Simulation summary

compound  space group  case  theory  formation energy [eV]
Ti₈CN₄  R3̄m  neutral point defect Vac_{N} (site 1 of 2), 26-atom cell, from the pure elements  DFT (PBEsol)  4.20